First-principles data

harmonic transition-state theory on rev-vdW-DF2 predicts that the elementary step SiCl4(ads) → SiCl3(ads) + Cl(ads) on PF3-precovered (2.9 nm⁻²) δ-Ni2Si(100) with Ni termination, indexed in the b < a < c setting (1.05 nm² cell) (remark: this method missed its lab check on clean surfaces' barriers; the layer rearranges into a higher form than its reference, and a lower one may exist; any barrier to entering the layer is left out; the saddle is mainly another motion than the bond's breaking) has a log₁₀ of the reaction probability per gas-surface collision at 300 °C, without blocking by the layer of -2.7. r²SCAN+rVV10 predicts that the band of the antisymmetric Si-O stretch of O bonded to two Si (one mode per cell) at the reacting site before the step O-SiMe3* + HfCl4 → O-HfCl3* + SiMe3Cl (earlier: SiMe3(NMe2) binds at O-H and loses NMe2 as HNMe2) on alpha-cristobalite SiO2 (101) surface carrying 4.9 × 10¹⁴ single silanols/cm² (1.6 nm² cell) (remark: not checked against measurements) has an IR intensity per cell with the field normal to the surface of 350 km/mol. r2SCAN predicts that near-interface oxygen vacancy in a-Al2O3/a-SiO2 (0.9 Å into the amorphous SiO2 from interface 1, total charge 0, reaction: Si-Si + a free H atom → Si• + H-Si, or a bridge of H) (remark: one path at one site in one model; the start is hardly a minimum; the reactants have a lower arrangement; not checked against measurements) has an E_a,fwd of 0.00 eV and a ΔE = E_final − E_initial of -0.39 eV. rev-vdW-DF2 predicts that Pd-substituted tetragonal WSi2(112) (Si-terminated, one Si → Pd, site depth 0.5 Å) (remark: this method missed its lab check on pure metals) has a Pd-for-Si substitution energy vs. solid palladium and silicon of -0.34 eV and a solute segregation energy (zero at the corresponding site 4.4 Å deep, negative where this site is more stable) of -2.27 eV. HSE06 (relaxed in HSE06) gives a single O2 molecule in an interstitial position in amorphous 1:1 Ga-Zn oxide (at a site beside a void where it rests at charge 0 as a triplet O2 molecule, with O bonded to Zn at 2.33 Å, and O bonded to no metal) (remark: a learned potential made the glass; not checked against measurements, and a related check on crystals missed; one site in one model; includes a lasting rearrangement of the glass) an effective electron–electron correlation energy U of 0.56 eV. RPBE//rev-vdW-DF2 predicts that the surface step Co(CO)3(NO)(ads) → Co(CO)3(ads) + NO(ads) on Al/Co-terminated CoAl(110) with a preadsorbed CH3 coverage of 4.4 nm⁻² (0.91 nm² cell) (remark: the barrier may be too high, as the path starts above the reactants' lowest state; the saddle has no imaginary mode on a rigid slab; the layer rearranges into a higher form than its reference, and a lower one may exist; the clean surface's value is doubtful) has a transition-state destabilisation relative to the clean surface, both energies referenced to the gas (positive = less stable) of 1.23 eV. HISS predicts that a complex of a F dopant on a C site and a C-on-Si antisite in 4H-SiC (on the hexagonal site of Si and the quasi-cubic site of C, net spin 1 μB at charge 0 and 0 μB at charge -1) (remark: such barriers missed their lab check, and real ones can be far lower) has an electron capture barrier E_b (classical, CCD, initial charge state q = 0) of 0.02 eV and a Marcus-theory energy barrier to electron capture, initial charge 0 of 0.04 eV. rev-vdW-DF2 predicts that the band of the Si-O stretch of OH bonded to Si (3 modes per cell) at the reacting site after the step O-H* + Hf(NMe2)4 → O-Hf(NMe2)3* + HNMe2 on β-Si3N4(0001) surface terminated with 6.0 OH and 6.0 NH per nm² (1.5 nm² cell) (remark: such values missed their lab check in r2SCAN+rVV10; the product may have lower forms) has a harmonic vibrational frequency (intensity-weighted average) of 883 cm^-1. r2SCAN predicts that an O atom (bonded to 2 Ga and 2 Zn at 1.87 to 2.10 Å) in amorphous Ga-Zn oxide (Ga:Zn = 1:2) (defect-free, quenched sample 7) (remark: such values missed their lab check; a learned potential made the glass) has a ¹⁷O quadrupole coupling constant (C_Q) of -2.68 MHz and an electric-field-gradient (EFG) asymmetry η of 0.83. G0W0@ωB97X-D3(BJ)//ωB97X-D3(BJ) gives gaseous Rh(iPr-amd)(CO)2 (name: dicarbonyl(N,N'-diisopropylacetamidinato)rhodium) (remark: not checked against measurements) a negative of the energy of occupied level 13 relative to vacuum, counted from the highest, degenerate levels grouped of 14.3 eV, a negative of the energy of occupied level 14 relative to vacuum, counted from the highest, degenerate levels grouped of 14.7 eV, a negative of the energy of occupied level 15 relative to vacuum, counted from the highest, degenerate levels grouped of 15.2 eV, a negative of the energy of occupied level 16 relative to vacuum, counted from the highest, degenerate levels grouped of 15.4 eV, a negative of the energy of occupied level 17 relative to vacuum, counted from the highest, degenerate levels grouped of 15.5 eV and a negative of the energy of occupied level 18 relative to vacuum, counted from the highest, degenerate levels grouped of 15.7 eV. r2SCAN predicts that cleavage through a sheet of interstitial B in the (100) plane of TiN (space group Fm-3m) (2.79 B per nm² or 1 per 4 primitive cells of the plane, neutral cell, cut between atomic planes 2.12 Å apart, with Ti and N outermost on both sides) has a decohesion energy without relaxation at a separation of 2.2 Å beyond the equilibrium interplanar spacing of 2.666 J/m2 and an unrelaxed W_sep at large separation of 2.856 J/m2. HSE06 predicts that a complex of a H interstitial and an Y dopant on a Hf site in monoclinic HfO2 (space group No. 14) (in its lowest form at each charge) (remark: the pair may not be bound; not checked against measurements) has a ΔE_f (q = -2, E_F = E_VBM) at a hydrostatic volume change ΔV/V_0 = -1.5% of 213 meV, a ΔE_f (q = -2, E_F = E_VBM) at a hydrostatic volume change ΔV/V_0 = +1.5% of -176 meV, a change in defect formation energy at -2% biaxial strain in the (001) plane for charge state -2, with the Fermi level at the VBM of 479 meV, a change in defect formation energy at +2% biaxial strain in the (001) plane for charge state -2, with the Fermi level at the VBM of -400 meV, a change in defect formation energy at -1% strain under uniaxial stress along [100], charge state -2, Fermi level at the VBM of 132 meV and a change in defect formation energy at +1% strain under uniaxial stress along [100], charge state -2, Fermi level at the VBM of -137 meV. HSE06 gives S on As's site in InAl3As4 (space group P-43m) (an ordered alloy, with the pure elements as reservoirs) (remark: not checked against measurements) a defect formation enthalpy with the Fermi energy at midgap of -0.37 eV, an equilibrium charge state for a mid-gap Fermi level of 1 e, a formation energy in the +1 charge state with the Fermi level at the valence band maximum of -1.44 eV and a formation energy in the -1 charge state with the Fermi level at the valence band maximum of 2.72 eV. r²SCAN+rVV10 gives the short-circuited Ru(0001)/Pca2_1-ZrO2(111)/Ru(0001) heterostructure (6 cation planes thick, hcp Ru strained to fit the film, abrupt single-domain model, polarization counted from cubic fluorite, with 1/2 O added for each outermost cation at its top interface, polarized toward the top interface) (remark: not checked against measurements) a polarization along the film normal for the mid-film structure at zero electric field, with respect to cubic fluorite of 39.4 μC cm⁻², a dielectric displacement at the film centre of 41.2 μC cm⁻², an out-of-plane strain at the film center relative to bulk with the same in-plane lattice parameters of -0.1 % and an average out-of-plane polar cation–anion displacement in the bulk of 0.17 Å. harmonic transition-state theory on rev-vdW-DF2 predicts that the reaction (EtCp)* → cyclo[C(CH2CH2)CHCHCHCH]* + H* on Ir(100) (remark: this method missed its lab check on barriers) has a log10 k_f(200 °C) in s⁻¹ of 8.6, a log10 k_f(300 °C) in s⁻¹ of 9.1, a log10 k_f(400 °C) in s⁻¹ of 9.6 and a log10 of the reverse rate constant in s⁻¹ at 300 °C, per site at unit coverages of 4.9. ωB97X-D3(BJ) predicts that the SiBr2(NH2)2···NH3 precursor complex on the gas-phase protolysis pathway to SiBr(NH2)3 + HBr (singlet) has an entropy difference ΔS vs. free reactants (298 K, 1 bar) of -162.1 J/(mol K) and a Hirshfeld partial charge summed over the first reactant's atoms of -0.37 e. HSE06 gives a vacant Ge site near the boundary between Al2O3 and a Ge(001) substrate (3.3 Å into the Ge from interface 1, the upper (001) face of Ge against Al2O3, at a site bonded to 4 Ge) (remark: one site in one model; the defect moves or rebonds away from this site; its rebonding leaves an atom further out short of a bond; not converged with the cell's size; a charge may be bound only by the small cell; this method missed its lab check) an ε(-1/-2) − E_VBM, Ge of 0.48 eV, a (-1/-2) charge transition level below the CBM of Ge of 0.19 eV, a (-1/-2) charge transition level above the VBM of amorphous Al2O3 of 2.76 eV and a (-1/-2) charge transition level below the CBM of amorphous Al2O3 of 2.68 eV. HSE06 on r²SCAN geometries predicts that cobalt interstitial at the 90° Shockley partial in Ge (space group No. 227) (Burgers vector 1/6⟨112⟩, line along ⟨110⟩, glide plane (111), core structure: glide set, with the double-period reconstruction, one defect per 16.1 Å of line) (remark: the same calculation in r2SCAN missed its lab check in Si; an electronic state is unsure) has a binding energy to the dislocation (positive = attractive) at a Fermi level 0.04 eV above the VBM of 0.14 eV and a binding energy to the dislocation (positive = attractive) at a Fermi level 0.61 eV above the VBM of 0.73 eV. PBEsol ΔSCF on HSE06 geometries predicts that a Si atom (bonded to 1 H at 1.50 Å and 4 O at 1.65 to 1.78 Å; bonded to the added H; 5.1 Å into the amorphous SiO2 from the other interface) at interstitial H (charge -1; 6.0 Å into the amorphous SiO2 from the interface) in a stack of (111)Si/SiO2 structure (remark: atoms' shifts narrowly missed their lab check; one small model of the interface; the frozen core made Si's shifts 12% too large in test molecules; includes this model's interface dipole) has a binding-energy shift of the Si 2p photoemission line from its mean position in the defect-free Si interior of 1.63 eV, an initial-state term of the Si 2p XPS chemical shift, measured from the mean peak position within the Si layer of the defect-free model of -0.39 eV and a screening contribution to the Si 2p binding-energy shift with respect to the average inside the silicon without the defect of 2.02 eV. LAK on r²SCAN geometries predicts that the nearest metal to an H on metal at an O vacancy holding one H (charge -1; with two electrons trapped on metals) in amorphous In-Ga-Zn-O (In:Ga:Zn = 4:1:1) (remark: such values missed their lab check; a learned potential made the glass; most sites may ionize in a larger cell; some sites include a lasting rearrangement of the glass; most sites are probably less stable than at charge +1) has an arithmetic mean of the unsigned ⁶⁷Zn quadrupole couplings C_Q (eQV_zz/h) at 6 such zinc sites of 23.6 MHz, a smallest absolute ⁶⁷Zn NQCC (C_Q) of 6 sites with Zn in that position of 18.4 MHz, a ⁶⁷Zn C_Q magnitude (max of 6 Zn sites) of 33.1 MHz and a standard deviation (1σ) of the magnitude of the ⁶⁷Zn quadrupolar coupling constant C_Q over 6 Zn sites of 5.5 MHz. ωB97M-V//ωB97X-D3(BJ) predicts that the gas-phase ligand exchange Al(CH3CH(CH3)O)(CH3)2 + SiCl(CH3)3 → Al(CH3)2Cl + Si(CH3)3(OCH(CH3)2) has a ratio of the Eckart tunneling-corrected to the uncorrected rate constant for the highest TS at 100 °C of 1, a ratio of the Eckart tunneling-corrected to the uncorrected rate constant for the highest TS at 200 °C of 1, a ratio of the Eckart tunneling-corrected to the uncorrected rate constant for the highest TS at 300 °C of 1 and a ratio of the Eckart tunneling-corrected to the uncorrected rate constant for the highest TS at 400 °C of 1. ωB97M-V//ωB97X-D3(BJ) gives the gas-phase ligand exchange WH2Cp2 + SiH3N(CH3)2 → WH(N(CH3)2)Cp2 + SiH4 (remark: not checked against measurements; part of the path wasn't followed, so the barrier may be higher) an enthalpy barrier at 298 K with respect to the free reactants on the singlet potential energy surface of 237.8 kJ mol⁻¹. r2SCAN predicts that an O vacancy near the interface of SiO2 on 4H-SiC(1-100) (1.3 Å into the amorphous SiO2 from interface 1, at a site bonded to 2 Si) (remark: one site in one model; its rebonding leaves an atom further out short of a bond; not converged with the cell's size; the same calculation in HSE06 missed its lab check) has a U_eff = E(q+1) + E(q−1) − 2E(q) at q = +1 of -1.65 eV. HISS predicts that interstitial H near the interface of SiO2 on relaxed Si0.25Ge0.75(001) (1.8 Å into the Si0.25Ge0.75 from interface 2, bonded to 1 Ge + 1 Si at charge +1, bonded to 1 Si at charge -1, Fermi level at the VBM of Si0.25Ge0.75, against H2 molecules) (remark: one site in one model; not checked against measurements) has a ΔE_f, charge state +1 of 0.64 eV, a ΔE_f, charge state 0 of 1.02 eV and a ΔE_f, charge state -1 of 1.40 eV. ωB97M-V/SMD//B3LYP-D4 gives acid hydrolysis of the Si–O bond in the SiO2 cluster model Si(OSiH3)2(OH)-OH by aqueous H3O⁺ (3 further explicit waters, etchant at 1 mol/L, associative path) (remark: this method missed its lab check; probably too high, as the hydronium must stay beside the bond) a gas-phase ΔE_el part of the activation Gibbs energy at 25 °C of -35.7 kJ mol⁻¹, a continuum solvation contribution to ΔG‡ at 25 °C of 43.8 kJ mol⁻¹, a ZPE contribution to ΔG‡ at 25 °C of 8.1 kJ mol⁻¹, a thermal enthalpy contribution to the Gibbs free energy of activation at 25 °C of -0.4 kJ mol⁻¹ and an activation entropy term −TΔS‡ at 25 °C of 56.1 kJ mol⁻¹. rev-vdW-DF2 gives Al(CH3)2Cl adsorbed on Al/Ni-terminated NiAl(110) precovered with 1.2 iPr-amd per nm² (1.64 nm² cell, iPr-amd: N,N'-diisopropylacetamidinate) a net QTAIM charge on the adsorbate of -0.24 e, an adsorbate-induced work function change of 0.28 eV and a maximum harmonic vibrational wavenumber of the adsorbate of 3020 cm^-1. HSE06 predicts that Ti on Mg's site next to a vacancy of Mg in MgO (space group Fm-3m) (charge +1, spin 1/2, about Cs symmetry, nucleus: O with 5 Mg at 2.12 to 2.23 Å, with the most spin) (remark: HSE06, which gave the structure, may spread the hole too far) has an integrated p spin density inside the atomic PAW sphere of 0.619 electrons. r²SCAN on r²SCAN+rVV10 geometries predicts that phosphorus-doped 2H-WSe2 (P63/mmc) at a doping level of 6.7×10²⁰ atoms/cm³ (2.08% Se-site substitution) (bulk layered crystal, periodic array of neutral dopants, at the undoped r2SCAN+rVV10 lattice, no spin-orbit coupling) (remark: not checked against measurements) has a free-hole-to-acceptor ratio p/N_A of 1. HSE06 predicts that a Mn dopant on a Mg site in MgAl2O4 spinel (remark: less sure for a partly filled d or f shell; the host's gap may be too narrow; this method missed its lab check) has a (3+/2+) triple donor level above the valence band of 0.39 eV, a (3+/2+) triple donor level below the conduction band of 6.79 eV, a (2+/+) double donor level above the valence band of 0.92 eV, a (2+/+) double donor level below the conduction band of 6.26 eV, a (+/0) donor level above the valence band of 2.04 eV and a (+/0) donor level below the conduction band of 5.14 eV. PBEsol on HSE06 geometries gives a complex of a F dopant on an O site and a F dopant on an O site in hafnon (HfSiO4) (charge +1, spin 1/2, about C2 symmetry, nucleus: Hf with 8 O at 2.11 to 2.31 Å, 5.52 Å from the atom with the most spin, mean of 2 alike) (remark: this charge is never the stable one) a Voronoi spin population of the atom of 0.001 electrons. optB86b-vdW predicts that a bilayer of α-In2Se3-type Al2Se3 (fourfold side down) in AbBcA BaAcB stacking (sites lettered from the bottom, anions in capitals) (remark: not checked against measurements; rough, as the gap is nearly or fully closed) has a valence band maximum with respect to the top-surface vacuum level of -6.593 eV and an E_CBM − E_vac (top side) of -6.503 eV. PBEsol on r²SCAN geometries gives Ta diffusion via vacancies in ScAl (space group No. 221) (on Al's site, paired with a vacancy of Al) (remark: not checked against measurements) an E_b(solute–vacancy), with E_b > 0 for attraction of -0.14 eV.